Simulation summary

monoclinic Ba₂BiTaO₆ (-2% uniaxial deformation along [001]) was studied in DFT (r2SCAN), where its elastic strain energy equals 3.355 meV/atom and its σ (uniaxial, tension positive) equals -3.377 GPa. Within HSEsol, Sn4SiGe3 (space group Pmm2) (+4.5% shear strain between [001] and [100]) is found to have an elastic strain energy of 7.624 meV/atom and a tangential stress of 1.950 GPa. Within rMS-RPBEl, α-B (space group R-3m) (+0.75% uniaxial deformation along [11-20]) is found to have an elastic strain energy of 0.507 meV/atom and a σ (uniaxial, tension positive) of 3.122 GPa. L11 PtCu (space group R-3m) (+4.5% biaxial strain in the (11-20) plane) was studied in MEAM (force field), where its elastic strain energy equals 42.05 meV/atom and its mean biaxial stress (tension positive) equals 10.34 GPa. Within DFT (r2SCAN), zincblende ZnS (space group F-43m) (under biaxial strain of -0.8% in the (110) plane) is found to have an elastic strain energy of 1.167 meV/atom and a mean biaxial stress (tension positive) of -1.202 GPa. Within HSEsol, trigonal intermetallic MnNi₃Ga₂ (space group P-3m1) (under biaxial strain of +0.75% in the (0001) plane) (remark: doubtful) is found to have an elastic strain energy of 1.314 meV/atom and a mean biaxial stress (tension positive) of 2.554 GPa. Within DFT (r2SCAN), YScIn2N4 (space group P2/m) (+2.4% biaxial strain in the (001) plane) is found to have an elastic strain energy of 17.54 meV/atom and a mean biaxial stress (tension positive) of 9.037 GPa. rhombohedral indium gallium zinc oxide (InGaZnO₄) (space group R3m) (+0.75% uniaxial deformation along [1-100]) was studied in PET-OMat-S (machine-learned potential), where its elastic strain energy equals 0.308 meV/atom and its σ (uniaxial, tension positive) equals 1.107 GPa. orthorhombic ordered PbSbO₂Br₀.₅Cl₀.₅ (space group Amm2) (+1.6% uniaxial deformation along [001], cell otherwise fixed) was studied in DFT (r2SCAN), where its elastic strain energy equals 0.791 meV/atom and its σ (uniaxial, tension positive) equals 0.796 GPa. Within DFT-PBEsol, monoclinic zinc nitride (ZnN₆) (space group C2) (under biaxial strain of -2.4% in the (001) plane) is found to have an elastic strain energy of 2.358 meV/atom and a mean biaxial stress (tension positive) of -1.119 GPa. CsK2Sb (space group Fm-3m) (-3% biaxial strain in the (001) plane, other dimensions held) was studied in AM05, where its elastic strain energy equals 7.380 meV/atom and its mean biaxial stress (tension positive) equals -1.015 GPa. Within r2SCAN+D3(BJ), monoclinic MgGeP₂O₈ (space group C2/m) (+1% uniaxial deformation along [001]) is found to have an elastic strain energy of 0.397 meV/atom and a σ (uniaxial, tension positive) of 1.218 GPa. tetragonal GaAl₄N₂P₃ (space group I-4m2) (+1.6% (001) biaxial strain, out-of-plane dimension fixed) was studied in PET-OMat-S (machine-learned potential), where its elastic strain energy equals 6.164 meV/atom and its mean biaxial stress (tension positive) equals 3.737 GPa. tetragonal HfSiO₄ (space group I4₁/amd) (under biaxial strain of +1% in the (100) plane) was studied in r2SCAN+SOC, where its elastic strain energy equals 3.741 meV/atom and its mean biaxial stress (tension positive) equals 5.457 GPa. Within DFT (LDA), trigonal WMo₂S₅Te (space group P3m1) (under biaxial strain of +0.5% in the (0001) plane) is found to have an elastic strain energy of 0.742 meV/atom and a mean biaxial stress (tension positive) of 1.321 GPa. Within GFN1-xTB (tight binding), beta-Sn (space group I4₁/amd) (-2.4% uniaxial deformation along [100]) (remark: doubtful) is found to have an elastic strain energy of -125.9 meV/atom and a σ (uniaxial, tension positive) of 9.434 GPa. Within MACE-MPA-0 (machine-learned potential), tetragonal intermetallic FePd₂Cu (space group P4/mmm) (+1.5% uniaxial deformation along [001], cell otherwise fixed) is found to have an elastic strain energy of 2.015 meV/atom and a σ (uniaxial, tension positive) of 2.942 GPa. 2H-SiC (+0.5% uniaxial deformation along [11-20]) was studied in GFN1-xTB (tight binding), where its elastic strain energy equals 0.310 meV/atom and its σ (uniaxial, tension positive) equals 1.751 GPa. Within r2SCAN+SOC, rhombohedral ordered K₀.₅Na₀.₅BaBr₃ (space group R3) (+1.5% (0001) biaxial strain, out-of-plane dimension fixed) is found to have an elastic strain energy of 2.020 meV/atom and a mean biaxial stress (tension positive) of 0.528 GPa. zincblende GaN (space group F-43m) (-3% uniaxial deformation along [111]) was studied in GFN1-xTB (tight binding), where its elastic strain energy equals 6.309 meV/atom and its σ (uniaxial, tension positive) equals -5.225 GPa. Within DFT (r2SCAN), ZrTi2Ni3Si3 (space group P3m1) (+3% biaxial strain in the (0001) plane, other dimensions held) is found to have an elastic strain energy of 30.74 meV/atom and a mean biaxial stress (tension positive) of 10.30 GPa. Within DFT-PBEsol, rhombohedral ordered Sn₀.₅Ge₀.₅S₀.₂₅Te₀.₇₅ (space group R3m) (under biaxial strain of -1.5% in the (0001) plane) is found to have an elastic strain energy of 3.263 meV/atom and a mean biaxial stress (tension positive) of -1.316 GPa. Within non-SCC DFTB (tight binding), tetragonal SiO₂ (space group I-42d) (+2% uniaxial deformation along [110]) is found to have an elastic strain energy of 0.859 meV/atom and a σ (uniaxial, tension positive) of 0.985 GPa. Within WC, tetragonal BeZnGe₂As₄ (space group I-4) (+1% uniaxial deformation along [110]) is found to have an elastic strain energy of 0.745 meV/atom and a σ (uniaxial, tension positive) of 1.153 GPa.